formula & space group & method & zero-point renormalization of the band gap at fixed lattice parameters [meV] & electron–phonon renormalisation of the band gap at room temperature without thermal expansion [meV] \\
\hline
Cs$_{3}$Al$_{2}$H$_{3}$F$_{6}$ & P6$_{3}$/m & PBEsol's harmonic phonons & -1095 & -1532 \\